Compound & Case & Theory & Remark & Result \\
\hline
[TiO(C4H2O4)(H2O)3] species in an aqueous medium & octahedral, singlet, ligand bound by 2 carboxyl O; ligand, in any protonation state: maleate & ωB97M-V/SMD//B3LYP-D4 with 12 explicit outer waters & - & total IAO charge on the outer water molecules 0.16 e \\
bare Cu(110) following bromine adsorption, 16.7 × 10¹⁴ cm⁻² Br added & removal of one surface atom as CuBr2(g), A = 0.72 nm² per surface cell & r2SCAN+rVV10 & not checked against measurements; a rebuilt layer, which a real surface needn't reach; an upper bound; r2SCAN+rVV10's magnetism here may be an artefact & ΔE_removal at the most favorable site found, with any ligands drawn from the surface 2.04 eV \\
gas-phase dissociative ionization e⁻ + BH3(SMe2) → BH2(SMe2)⁺ + H + 2 e⁻ & - & r2SCAN-D4//ωB97X-D3(BJ) & not checked against measurements & reaction threshold energy from thermochemistry at 0 K 9.87 eV \\
bare Ru(0001) & bis(ethylcyclopentadienyl)ruthenium adsorbed on a full inhibitor layer of iodoethane (bound by EtI → C2H4* + I* + ½ H2; 2.5 per nm²), 1.57 nm² cell & transition-state theory on optB88-vdW//r2SCAN+rVV10 & not checked against measurements; with estimated vibrations & Arrhenius E_a for molecular desorption at 250 °C 0.94 eV; log10 of the molecular desorption rate constant in s⁻¹ at 150 °C 7.0; log10 of the molecular desorption rate constant in s⁻¹ at 250 °C 9.2; log10 of the molecular desorption rate constant in s⁻¹ at 350 °C 10.6 \\
Ar + Zn system (two neutral atoms in free space) & lowest-energy state found, zero impact parameter, as a function of c.m. collision energy & scalar-relativistic r2SCAN & not checked against measurements & r_min at 1000 eV 0.507 Å; r_min at 3000 eV 0.3369 Å \\
Ni(111) with adsorbed CH2CHC & - & rev-vdW-DF2 & - & smallest bond length between C of the adsorbate and Ni of the surface 1.84 Å; max. C-C bond length (adsorbate) 1.47 Å; C–H bond length in the adsorbate 1.10 Å \\
diamond cubic Si & interstitial B atom, most stable configuration on the diffusion path & GGA-PBEsol & the same calculation in r2SCAN missed its lab check & relaxation volume for q = -1, E_F at the VBM -1.1 Å^3; Ω_rel for q = -1 with E_F at the conduction-band minimum 1.9 Å^3 \\
the gas-phase protolysis TiBr4 + CH3CH(CH3)OH → Ti(CH3CH(CH3)O)Br3 + HBr & - & r2SCAN-D4//ωB97X-D3(BJ) & the same calculation in ωB97M-V missed its lab check on activation energies & singlet TS enthalpy relative to isolated reactants (T = 298 K) 1.3 kJ mol⁻¹ \\